Calculated properties

LAK on r2SCAN geometries predicts that an O atom (bonded to 2 Ga and 1 Zn; 3.40 Å from the defect) at interstitial H (charge -1; as a hydroxyl; nearest metals Ga at 2.4 Å, Zn at 2.6 Å, In at 3.0 Å, Ga at 3.1 Å and Ga at 3.5 Å) in amorphous In-Ga-Zn-O (In:Ga:Zn = 1:2:1) (remark: such values missed their lab check; a learned potential made the glass; it may ionize in a larger cell; metals trap two of the electrons, and in HSE06 such forms are almost never as stable as charge +1; the sign means little, as η is near 1) has a ¹⁷O quadrupole coupling constant (C_Q) of -4.92 MHz.

DFT-r2SCAN predicts that an O atom (bonded to 1 Ga and 2 Zn; to 1 Ga and 3 Zn without the defect; 2.91 Å from the defect) at an O vacancy (charge +2; the missing O was bonded to 1 Ga and 3 Zn; nearest metals Zn at 2.1 Å, Zn at 2.3 Å, Zn at 2.5 Å, Ga at 3.1 Å and Zn at 3.3 Å) in amorphous Ga-Zn oxide (Ga:Zn = 1:2) (remark: such values missed their lab check; a learned potential made the glass; includes a lasting rearrangement of the glass) has a ¹⁷O quadrupole coupling constant (C_Q) of 4.26 MHz and an electric-field-gradient (EFG) asymmetry η of 0.86.

DFT-r2SCAN gives an O atom (bonded to 1 Ga and 2 Zn; 3.90 Å from the defect) at an O vacancy holding one H (charge -1; as H on metal; the missing O was bonded to 2 In and 2 Zn; nearest metals Zn at 1.7 Å, Zn at 2.0 Å, In at 2.1 Å, In at 2.1 Å and In at 3.1 Å) in amorphous In-Ga-Zn-O (In:Ga:Zn = 1:1:2) (remark: such values missed their lab check; a learned potential made the glass; it may ionize in a larger cell; metals trap two of the electrons, and in HSE06 such forms are almost never as stable as charge +1) a ¹⁷O quadrupole coupling constant (C_Q) of 4.54 MHz and an electric-field-gradient (EFG) asymmetry η of 0.84.

HSE06 on r2SCAN geometries gives an O atom (bonded to 2 In and 1 Ga; 3.49 Å from the defect) at an O vacancy (charge +2; the missing O was bonded to 3 In; nearest metals In at 2.2 Å, In at 2.3 Å, In at 2.4 Å, Ga at 3.6 Å and Ga at 3.8 Å) in non-crystalline In-Ga oxide of metal composition In:Ga = 3:1 (remark: such values missed their lab check; a learned potential made the glass; includes a lasting rearrangement of the glass) a ¹⁷O quadrupole coupling constant (C_Q) of 4.20 MHz.